First-principles data

r²SCAN+rVV10 gives CsGaUS4 [No. 11] a Ga–S nearest-neighbor distance of 2.23 Å, a U–S nearest-neighbor distance of 2.69 Å and a Cs–S nearest-neighbor distance of 3.35 Å.